Simulation summary

Calculations on tetragonal (P42/nmc) Hf0.5Zr0.5O2 with Sc on 12.5% of the cation sites and Nb on 12.5% of the cation sites (stress-free, one quasi-random Hf12Zr12Sc4Nb4O64 cell) with r2SCAN+rVV10 (remark: not checked against measurements) yield a mean optical dielectric constant of 5.05.
Calculations on a two-atom system of uncharged Ti and Se in free space (ΔE = E_pair − ΣE_atom, lowest electronic state identified) with scalar-relativistic MP2 (remark: not checked against measurements; less sure, as one determinant describes the pair poorly) yield an interaction potential at an internuclear distance of 1.1 Å of 71.80 eV.
Calculations on interstitial F next to interstitial H in monoclinic ZrO2 (space group P21/c) (in its lowest form at each charge) with HSE (remark: the pair may not be bound; not checked against measurements) yield a (-2/0) defect level above the top of the valence band of 4.39 eV, a shift per unit pressure of the (0/-2) defect level measured from the valence band edge, E_T − E_V of 1 meV/GPa and a shift per unit pressure of the (0/-2) trap depth measured from the conduction band edge, E_C − E_T of -4 meV/GPa.
With a collision-limit estimate on PBE0-D3(BJ), we obtain for the gas-phase reaction Ir(guan)3 → Ir(guan)2 + guan (guan: N,N'-diisopropyl-2-dimethylamidoguanidinato) (remark: not checked against measurements) an upper-limit estimate of log10(k_∞ / s⁻¹) at T = 200 °C of -6.1, an upper-limit estimate of log10(k_∞ / s⁻¹) at T = 300 °C of -0.9 and an upper-limit estimate of log10(k_∞ / s⁻¹) at T = 400 °C of 2.7.
With r2SCAN-D4//ωB97X-D3(BJ), we obtain for gas-phase RuBr(CO)3⁺ production via e⁻ + RuBr(CO)4 → RuBr(CO)3⁺ + CO + 2e⁻ (remark: not checked against measurements) a thermochemical threshold at 0 K of 9.20 eV.
Calculations on the reaction RuO3* → RuO2* + O* on Ru(0001) precovered with 7.9 CO per nm² (1.02 nm² cell) with harmonic transition-state theory on optB88-vdW//rev-vdW-DF2 (remark: the same calculation in rev-vdW-DF2 missed its lab check on clean surfaces' barriers; any barrier to entering the layer is left out) yield a common logarithm of the reaction probability per surface collision from the gas phase at 300 °C, layer blocking not included of 0.0.
With transition-state theory on rev-vdW-DF2//r2SCAN+rVV10 (no better than guessing on published processes), we obtain for the initial uptake of tetrakis(dimethylamido)molybdenum after the inhibitor (dimethylamino)trimethylsilane (100 Pa; a layer with a one-molecule gap in each cell wherever it stays) on bare W(110) versus amorphous Si3N4 with 4.3 NH2 and 4.3 NH per nm² (at 10 Pa precursor) (remark: this method missed its lab check on sticking probabilities; first steps on ideal surfaces, not a film's selectivity; one patch of a glass that a learned potential made; the reference surface relaxed to a lower form; the slab has a lower form; this approach missed its lab check on selectivity; uptake on W(110) may be too high) a decadic logarithm of the uptake rate ratio r(W(110))/r(Si3N4) at 150 °C of 7.3 and a decadic logarithm of the uptake rate ratio r(W(110))/r(Si3N4) at 250 °C of 7.2.
Calculations on a Si atom (in Cl3Si; bonded to 3 Cl, and to Si of the surface) of reacted SiCl4 (split into Cl3Si (on Ni and Si) and Cl (on Si)) on clean NiSi(010) slab (Miller indices referred to the Pnma cell with b shortest) (coverage = 0.89/nm2) with r2SCAN ΔSCF on r2SCAN+rVV10 geometries (remark: not checked against measurements; the thin slab distorts; the surface is metastable, as it has a lower form; other products may be lower) yield an E_B(Si 2p3/2) + Φ(adsorbate-free surface) − E_B(Si 2p3/2 of Si bonded to 4 Cl in gas-phase SiCl4) of -3.50 eV, an initial-state Si 2p3/2 CLS vs Si bonded to 4 Cl in SiCl4(g), after adding Φ of the adsorbate-free surface of -0.91 eV and a core-hole screening part of ΔE_B(Si 2p3/2) relative to Si coordinated by 4 Cl in SiCl4(g), with the adsorbate-free work function Φ added of -2.59 eV.
With r2SCAN-D4//ωB97X-D3(BJ), we obtain for gaseous MoHF⁻ (sextet, anion of: fluorohydridomolybdenum) a relative electronic energy of the quartet state (sextet = 0) of 0.68 eV.
Calculations on V_O containing one H in a-InGaZnO4 (mean over 3 sites with 2 In + 1 Ga + 1 Zn around the site) with HSE (remark: a learned potential made the glass; not checked against measurements; leaves out levels buried in the valence band; some of its traps are shallow in r2SCAN, and may ionise in a larger cell) yield an occupied Kohn–Sham defect level relative to the CBM, q = -1 of -0.62 eV.
Calculations on Ba-substituted perovskite SrTiO3 (4 Ba on Sr sites per 8 formula units) (one quasi-random cell, (001) film at -2% biaxial strain, space group P42mc, pseudocubic axes a ≤ b) with DFT-LDA (remark: not checked against measurements; for one orientation of the dopants) yield a lattice parameter along the a axis of 3.823 Å, a b-axis length of 3.823 Å, a c-axis length of 4.005 Å, a volume per formula unit of 58.54 Å³ and an average bond angle at the anions bridging octahedra of 172.5 deg.
With rev-vdW-DF2//r2SCAN+rVV10, we obtain for the reaction O-H* + Hf(OtBu)4 → O-Hf(OtBu)3* + tBuOH (Hf(OtBu)4 = tetrakis(tert-butoxo)hafnium) at a full inhibitor layer of butanethiol (bound by BuSH + OH* → C4H9S* + H2O; 3.3 per nm²), less one molecule per cell, on a-HfO2 with an OH site density of 6.7 sites/nm² (simulation cell cross-section 1.19 nm²) (remark: not checked against measurements; an unconfirmed saddle; one patch of a glass that a learned potential made) an E_TS − E(separated reactants) of -0.34 eV and an inhibitor-induced shift in transition-state energy (inhibited minus uninhibited surface, each at its best site) of 1.16 eV.